crystal  space group  system  theory  result
Al3B3N4As2  No. 156  under 1.5 GPa  r2SCAN+D3(BJ)  volume per atom 12.5 A^3/atom
β-H2NiO2  -  -  vdW-DF-C09  net magnetic moment μ 0.40 μB/atom
FeSi  P63/mmc  -  PBE  volume per atom 15.8 A^3/atom
Ni-Al compound Ni3Al2  No. 123  (001) plane strained biaxially by +2.25%  PBEsol  net magnetic moment μ 0.01 μB/atom